Computed values

compound  space group  method  result
InRh<sub>3</sub>V<sub>2</sub>  P4/mmm, No. 123  r2SCAN  magnetic moment 0.00 μB/atom
ZnCu<sub>4</sub>Sr<sub>2</sub>Ge<sub>3</sub>  P-4m2, No. 115  r2SCAN  elastic constant (C11) 145 GPa; elastic constant (C12) 21.3 GPa; elastic constant (C13) 64.4 GPa; elastic constant (C33) 113 GPa; elastic constant (C44) 46.2 GPa; elastic constant (C66) 28.4 GPa